Simulation summary

HSE06 ΔSCF on r2SCAN+rVV10 geometries predicts that a Hf atom (bonded to 4 I, and to O of the surface) of intact adsorbed HfI4 on (-111)-oriented monoclinic HfO$_2$ after surface hydroxylation (2.3 × 10¹⁴ terminal and 2.3 × 10¹⁴ bridging OH groups/cm²) (adsorbed at a surface density of 0.76 × 10¹⁴ per cm²) (remark: its lab check passed, but had no case like this; its calibration, in a metal, may not carry over; at best metastable, as a reacted form is lower; a bond of the surface opens; less sure for a transition metal in a compound) has a BE(Hf 4f7/2) relative to E$_{vac}$ of the surface prior to adsorption (single-line experimental calibration) of 22.17 eV.